DFT results

We ran r²SCAN on Co3Rh4Pt (space group P4/mmm) and found that its mean atomic volume is 13.2 Å³ per atom. When Ga₂ZnS₄ (space group Fd3̄m, No. 227) is calculated with GGA-PBEsol, the mean atomic volume is 18.3 Å³ per atom. When Lu2Zn2O5 (space group C2/m) is calculated with r²SCAN, the mean atomic volume is 13.1 Å³ per atom. We ran r²SCAN on GeTcO4 (space group P21/c) and found that its mean atomic volume is 10.2 Å³ per atom. When Rh2O3 (space group Pbcn) (no spin) is calculated with r²SCAN+rVV10, the mean atomic volume is 10.1 Å³ per atom. We ran r²SCAN+U on PdMnF₆ (space group R3̄, No. 148) and found that its mean atomic volume is 12.4 Å³ per atom. We ran r²SCAN on GeN (space group P1̄, No. 2) and found that its mean atomic volume is 13.7 Å³ per atom. When NbCo₂BaN₃ (space group P4/nmm, No. 129) is calculated with r²SCAN, the mean atomic volume is 14.1 Å³ per atom.